DFT results

tetragonal Ru2GeAl [P4/mmm, tetragonal] (on the lattice of Ru2GeSn) was studied in DFT-PBEsol, where its density of electronic states g(E) within roughly 0.2 eV on either side of the Fermi level equals 0.619 states/eV per atom, its mean carrier speed at the Fermi energy equals 4.147 10⁵ m/s, its direction-averaged ωp equals 6.103 eV, its ħω_p,ab equals 6.241 eV, its intraband plasma frequency ωp (E ∥ c) equals 5.818 eV and its product of resistivity and electron mean free path, averaged over directions equals 8.849 10⁻¹⁶ Ω m².
cubic NiIr3 [Pm-3m, cubic] was studied in DFT-r2SCAN (remark: doubtful), where its density of electronic states g(E) within roughly 0.2 eV on either side of the Fermi level equals 0.886 states/eV per atom.